1. Li3Sc3HfSe8 in R-3m: r²SCAN shifted to the HSE06 gap calculated onset above band gap 0.83 eV, onset of direct absorption at 10 per μm 2.75 eV, direct absorption at 589 nm 0.46 per μm, efficiency of an ideal solar cell 0.5 μm thick by direct absorption 13.9 %
2. BaY2ZnO5 in Pnma: r²SCAN shifted to the HSE06 gap refractive index at long wavelengths 1.98, electronic permittivity 3.92, refractive index at 589 nm 2.01, birefringence at long wavelengths 0.017, birefringence at 589 nm 0.018, Abbe number 42
3. Pd₄CaP₃ in P4/mmm, No. 123: r²SCAN unscreened plasma energy of free electrons 4.96 eV, least unscreened plasma energy over polarisations 4.58 eV, lowest plasmon 18.26 eV, plasmonic quality −ε1/ε2 at 633 nm 0.21, sunlight absorbed by an opaque piece 45 %, daylight through a 10 nm film 49 %
4. AuYBaSe₃ in Pnma, No. 62: r²SCAN+rVV10 volume 27.0 Å³/atom
5. CaLaFe2O6 in P21/m: r²SCAN+U formation energy -2.53 eV/atom
6. Y2WCrSi2C in Cm: r²SCAN magnetisation 0.067 T, spin polarisation at Fermi level -16 %
7. CdKSbTe₃ in P2₁/m, No. 11: r²SCAN+rVV10 nearest neighbours (Cd–Te) 2.82 Å, nearest neighbours (Sb–Te) 2.85 Å, nearest neighbours (K–Te) 3.55 Å
8. Hf₃GeC₂ in P6₃/mmc, No. 194: r²SCAN elastic constant (C11) 358 GPa, elastic constant (C12) 96.1 GPa, elastic constant (C13) 106 GPa, elastic constant (C33) 333 GPa, elastic constant (C44) 137 GPa
9. C₁₁H₈N₂ in Cc, No. 9: r²SCAN+rVV10 electron mass (along b) 3.5 m_e, electron mass (at 7° from a) 8.0 m_e, electron mass (at 7° from the normal to the ab plane) 22 m_e
10. WGdSr₂O₆ in C2/m, No. 12: r²SCAN+U electrons per atom (filled shells, Gd 5d) 1.3, band centre from the valence band top (filled shells, Gd 5d) -4.61 eV, electrons per atom (filled shells, Gd 4f) 7.1, band centre from the valence band top (filled shells, Gd 4f) -3.87 eV, electrons per atom (filled shells, W 5d) 3.2, band centre from the valence band top (filled shells, W 5d) -5.26 eV
11. Pt₆NiCr in P4/mmm, No. 123: r²SCAN nearest neighbours (Ni–Pt) 2.73 Å, nearest neighbours (Pt–Pt) 2.73 Å, nearest neighbours (Cr–Pt) 2.74 Å
12. Au₂ZrY in Amm2, No. 38: r²SCAN states at the Fermi level per eV per atom of its element (Y 4d) 0.73, states at the Fermi level per eV per atom of its element (Zr 4d) 1.18, states at the Fermi level per eV per atom of its element (Au 5d) 0.078
13. Al₄Ag₄Ca in I4/m, No. 87: r²SCAN electrons per atom (filled shells, Ag 4d) 9.8, band centre from the Fermi level (filled shells, Ag 4d) -5.94 eV, electrons per atom (filled shells, Al 3p) 2.6, band centre from the Fermi level (filled shells, Al 3p) -3.58 eV
14. PtNi₁₄Ge in Amm2, No. 38: r²SCAN calculated band gap 0.00 eV
15. YZn2Sn2 in Cmcm: r²SCAN mean Bader charge (Y) 1.53 e, mean Bader charge (Zn) -0.13 e, mean Bader charge (Sn) -0.63 e
16. PtFeSc₂ in P4/mmm, No. 123: r²SCAN electrons per atom (filled shells, Sc 3d) 1.9, band centre from the Fermi level (filled shells, Sc 3d) -2.12 eV, electrons per atom (filled shells, Fe 3d) 6.8, band centre from the Fermi level (filled shells, Fe 3d) -2.09 eV, electrons per atom (filled shells, Pt 5d) 9.0, band centre from the Fermi level (filled shells, Pt 5d) -3.79 eV